Simulation summary

Within HSE06, a Co_Si center in sinoite (Si2N2O) (charge 0, spin 5/2, about C1 symmetry, nucleus: Si with 1 O at 1.62 Å and 3 N at 1.71 to 1.73 Å, 2.98 Å from the atom with the most spin) (remark: the isotropic part lacks core polarization) is found to have a ²⁹Si isotropic hf coupling (A_xx + A_yy + A_zz)/3 of -1.22 MHz and an anisotropic ²⁹Si hyperfine constant b (A∥ = a + 2b) of -0.66 MHz.
A W_Al center in α-Al2O3 in R-3c (spin magnetic moments of 2 and 3 μB in charge states +1 and 0, respectively) was studied in r2SCAN + one-dimensional multiphonon theory with HSE06 coupling (remark: a lower state was found; other routes probably dominate; such values missed their lab check badly, and real capture can be far faster), where its direct non-radiative multiphonon capture cross-section for holes at 300 K, defect initially in charge state 0 equals 7.8e-24 cm².
Within r2SCAN+rVV10//rev-vdW-DF2, Zr(cyclo[C(CH2)CHCHCHCH]) adsorbed on Al-terminated D023-ZrAl3(110) (remark: the same calculation in rev-vdW-DF2 missed its lab check) is found to have a reaction energy of formation from solid zirconium, gaseous CH4 and gaseous H2 of 5.06 eV.
Zr in place of one Al atom 1.1 Å below the Al-terminated Al3Ti(110) surface was studied in BEEF-vdW on rescaled rev-vdW-DF2 geometries (remark: the same calculation in rev-vdW-DF2 missed its lab check on pure metals), where its energy to replace one aluminum atom with zirconium using the elemental solids as reservoirs equals 0.48 eV and its impurity segregation energy, E(this site) − E(same site type 4.0 Å deep) equals 0.00 eV.
Within HSE06, interstitial-type H defect near the boundary of non-crystalline La2O3 on non-crystalline HfO2 (on the a-La2O3 side, 0.1 Å from interface 1, bonds: 1 O at charge +1, 1 Hf and 2 La at charge -1) (remark: one site in one model; a metastable level; the H stays a proton, with its electrons on the stack's own atoms; this method missed its lab check) is found to have an E − E_V of amorphous La2O3 for the vertical 0 → +1 transition of 3.01 eV, a relaxation energy after the vertical transition from charge 0 to +1 of 1.19 eV and a configuration coordinate displacement ΔQ for the +1/0 transition of 4.8 amu^½ Å.
A nearest-neighbor N_O–Li_Zn pair in monoclinic indium gallium zinc oxide (InGaZnO4) in P2/m (ordered cations, at the O site with nearest neighbours 2 Ga + 2 Zn (d_avg = 2.03 Å), spin moment 1 μB in the -1 charge state and 0 μB in the -2 charge state) was studied in HSE06 (remark: the pair isn't bound at some charges; such values missed their lab check), where its full width at half maximum of the emission band at 0 K for hole capture at charge -2 equals 0.46 eV.
A vacancy of Zn in zinc-blende ZnSe in F-43m (charge -2, atom: Se with 3 Zn at 2.38 Å, 2.3 Å from the defect) was studied in HSE06 ΔSCF on r2SCAN geometries (remark: such values missed their lab check, which had only other elements), where its binding-energy shift of the Se 3d photoemission peak from its position in the defect-free material equals -1.40 eV.
The reaction H(g) + CH3* → CH2* + H2(g) (abstraction by a radical) at a surface C atom on diamond (110) face with all other surface sites capped by H atoms (C-H at a neighbouring site, 1.07 nm² periodic surface cell) was studied in transition-state theory on rev-vdW-DF2//r2SCAN+rVV10 (remark: r2SCAN+rVV10 missed its lab check on barriers), where its log rate (base 10, s⁻¹ per free site) with the gas at 1 Torr as the initial state, at 900 °C equals 5.4 and its log rate (base 10, s⁻¹ per free site) with the gas at 1 Torr as the initial state, at 1100 °C equals 5.3.
An Ir_Ti center in cubic titanium carbide (TiC) in Fm-3m was studied in r2SCAN, where its Bader charge on Ir equals 0.61 e, its μ(Ir) equals 0 μ_B and its minimum Ir-C distance equals 2.18 Å.
the reaction of SiCl(OH)3 with H2O to form Si(OH)4 and HCl in the gas phase was studied in PW6B95-D3(BJ)//ωB97X-D3(BJ) (remark: the same calculation in ωB97M-V missed its lab check on activation energies; part of the path wasn't followed, so the barrier may be higher), where its enthalpy barrier at 298 K with respect to the free reactants on the singlet potential energy surface equals 46.7 kJ/mol.
complex of one oxygen vacancy and 2 hydrogen atoms near the a-SiO2/a-InGaZnO4 interface (within non-crystalline SiO2, 5.6 Å from interface no. 2) was studied in HISS (remark: one site in one model; not checked against measurements), where its binding energy of 2 H relative to free atoms (positive = bound), in charge state +2 before and after equals 3.66 eV, its binding energy of 2 H relative to free atoms (positive = bound), in charge state 0 before and after equals 5.23 eV and its total detachment energy of 2 H to free atoms, Fermi level at the conduction band edge of amorphous InGaZnO4 equals 5.23 eV.
hafnium at the Σ7 (321)[-111] symmetric tilt grain boundary in body-centered cubic molybdenum (0.93 nm² per solute atom) was studied in r2SCAN (remark: not checked against measurements), where its free-surface segregation energy, ΔE_seg^FS, relative to substitutional solute in bulk Mo, for the lowest-energy site on either fracture surface (negative = segregation favored) equals -0.59 eV.
Within r2SCAN+rVV10, the ligand transfer Cl* + Ga(CH3)3 → CH3* + GaCl(CH3)2, which hands CH3 to a top Hf atom (originally bonded to 4 O and 3 Cl) on chlorinated monoclinic HfO2(-111) surface at a Cl coverage of 9.2 nm⁻² (1.31 nm² supercell) (remark: includes the strain of a crowded layer; the saddle may be that of another motion) is found to have a change in zero-point energy from the adsorbed state to the transition state of 0.07 eV and a change in zero-point energy from the separated reactants to the transition state of 0.11 eV.
Within r2SCAN-D4/SMD//B3LYP-D4, the attack of HF(aq) that breaks the Si–N bond of SiF3-NHSiH3 (a cluster representing silicon nitride) (6 additional explicit H₂O, etchant at 1 mol L⁻¹, associative reaction path) (remark: this method missed its lab check; ωB97M-V's Si-N barriers are far below those from measured etch rates) is found to have a Gibbs free energy barrier at 25 °C (largest rise from the reactants or any preceding minimum) of 32.7 kJ/mol and a log10 of the per-bond transition state theory rate in s⁻¹ at 25 °C in 1 M etchant of 7.1.
Within HSE06, P on Si's site with added H near the interface of SiO2 on Si(001) (3.7 Å into the Si from interface 1) (remark: one site in one model; its depth differs with its charge; not checked against measurements) is found to have an E_b (positive if bound) vs. H_i at a depth of 7.1 Å in Si, at E_F = E_v(Si) of -0.19 eV.
Within r2SCAN+rVV10, the reaction Si-H + HBr → Si-Br + H2 of one molecule with one Si-H bond in Si40C44H60 model of a-SiC:H at 42 at% H (at one 1.48 Å bond picked as typical, with the attacked Si bonded to 1 H and 3 C, and the leaving H to 1 Si, in the product) (remark: the glass is a bond-switching model) is found to have a QTAIM charge of the attacked Si center of 2.70 e and an atoms-in-molecules (AIM) net charge of the molecule's bromine of -0.67 e.